Calculations on Mg diffusing interstitially in tungsten disilicide (I4/mmm, no. 139) with DFT-r2SCAN yield a magnetic moment of Mg (in the lowest state) of 0.0 μB, a relaxation volume (in the lowest state) of 22.4 Å³, a shortest Mg-Si distance (in the lowest state) of 2.24 Å and a shortest Mg-W distance (in the lowest state) of 2.49 Å.